Computed values

## LaCoIn₅ (P4/mmm), substitutional yttrium impurity at the lanthanum site (Y_La), 1/4 substitution
OFR2 results
density of electronic states g(E) within roughly 0.4 eV on either side of the Fermi level: 0.465 states/eV per atom

## BaAuP (P6₃/mmc), substitutional tin impurity at the phosphorus site (Sn_P), 25% Sn-doped
r2SCAN+SOC results
density of electronic states g(E) within roughly 0.4 eV on either side of the Fermi level: 0.242 states/eV per atom